Calculated properties

normal-density amorphous SiO2 generated by bond switching, reaction Si-O + HCl → Si-Cl + H-O of one molecule with one Si-O bond, 3 typical bonds, averaged
functional: r²SCAN on r²SCAN+rVV10 geometries
remark: barely checked against measurements; the glass is a bond-switching model; probably about 0.2 eV too low, to judge by coupled cluster on molecules; at some sites the attacked bond doesn't fully break
TS energy (relative to the isolated molecule and bare glass): 2.08 eV
activation energy relative to the molecule's lowest-energy state next to the bond: 1.84 eV

amorphous ternary oxide containing gallium and zinc in a mole ratio of 1 to 2, O atom (bonded to 2 Ga and 2 Zn; to 2 Ga and 1 Zn without the defect; 3.14 Å from the defect) at an O vacancy (charge 0; the missing O was bonded to 1 Ga and 3 Zn; nearest metals Zn at 1.5 Å, Ga at 1.7 Å, Zn at 2.2 Å, Zn at 2.2 Å and Zn at 3.3 Å)
functional: HSE06 on r²SCAN geometries
remark: such values missed their lab check; a learned potential made the glass
¹⁷O QCC (C_Q): 4.75 MHz

β-Si3N4(0001) with 6.0 F per nm² and 6.0 NH per nm², one impact of a neutral 50 eV Ar atom, normal incidence, aim point 0.1 Å from the highest-lying Si, line–atom distances 0.93 Å (F, 1.1 Å above top) and 0.10 Å (Si, 0.1 Å below top), 0 K slab, at the peak of the force on the projectile
functional: r2SCAN
remark: not checked against measurements; one trajectory, not a mean
PE vs. resting slab + distant projectile: 18.96 eV

B on Si's site near the interface of pseudomorphic Si0.75Ge0.25 on Si(001), located in Si0.75Ge0.25, interface 1 at a distance of 0.7 Å
functional: TASK
remark: one site in one model; shallow levels aren't counted
stable charge state across the Si0.75Ge0.25 band gap: -1 e

AlH3(N(CH3)3) adsorbed on Al-terminated θ-CuAl2(001) precovered with 2.2 Me-amd per nm², 1.83 nm² cell, Me-amd: N,N'-dimethylacetamidinate
functional: optB88-vdW//rev-vdW-DF2
remark: the same calculation in rev-vdW-DF2 missed its lab check on clean surfaces; the layer has a lower arrangement that the search missed
chemisorption or physisorption energy (negative if bound): -1.25 eV

monoclinic ZrO2 in P21/c, Ge on Zr's site next to Y on Zr's site, charge 0, spin 1/2, about C1 symmetry, nucleus: Zr with 7 O at 2.07 to 2.21 Å, 2.18 Å from the atom with the most spin
functional: HSE06
remark: a lower, rearranged state exists; the isotropic part lacks core polarization
⁹¹Zr anisotropic hyperfine coupling constant b (A∥ = a + 2b): 0.32 MHz

Al3Hf in I4/mmm, free-standing 2.96 nm thick (101) film, D0_22, 33-layer slab, both surfaces Al-terminated, cleavage plane 0.90 Å above the next Al plane
functional: PBEsol on rescaled r²SCAN geometries
remark: this method missed its lab check on elements' work functions; partly reconstructed from the ideal cut
WF: 4.16 eV

GaAs (F-43m) with Ca replacing 3.12% of the Ga atoms (6.9×10²⁰ cm⁻³), periodic dopants in the neutral charge state, lattice vectors of the r2SCAN-relaxed undoped host, spin-orbit effects omitted
functional: HSE06 on r²SCAN geometries
remark: this method missed its lab check
calculated change in the gap between the host-like VBM and CBM on doping: -0.028 eV

aqueous oxidation of the Si-Si bond of Si(OH)3-SiH2PH2 (a cluster model of phosphorus-doped silicon) by H2O2, 3 more waters included explicitly, 1 mol dm⁻³ etchant, oxidation proceeds stepwise
functional: PBE0-D3(BJ)/SMD//B3LYP-D4
remark: this method missed its lab check; the change with temperature is unreliable
lg(k/s⁻¹) per bond from Eyring theory at 80 °C and c(etchant) = 1 mol/L: -2.4

an O vacancy holding two H in amorphous In-Ga oxide (In:Ga = 1:1), mean over sites
functional: HISS
remark: a learned potential made the glass; not checked against measurements
lowest E_m for one H jump from metal to metal, charge 0: 1.05 eV

gas-phase abstraction reaction of AlH(CH3)2 with CF3 to give Al(CH3)2 and CHF3
functional: PW6B95-D3(BJ)//ωB97X-D3(BJ)
enthalpy change from reactants to products at 298 K: -85.5 kJ/mol

wurtzite AlN, arsenic dopant on an aluminum site (As_Al), charge state -1, 1 unpaired electron
functional: r2SCAN
arsenic–nitrogen distance for the 2 closest nitrogen neighbors: 1.96 angstrom
harmonic arsenic–nitrogen stretch constant for the 2 closest nitrogen atoms: 8.1 eV/Å²
3rd shortest As–N interatomic distance: 2.49 angstrom
As–N bond-stretching force constant k (3rd closest N atom): 2.7 eV/Å²
4th shortest As–N interatomic distance: 2.54 angstrom
bond-stretching force constant k between As and its 4th closest N atom: 0.9 eV/Å²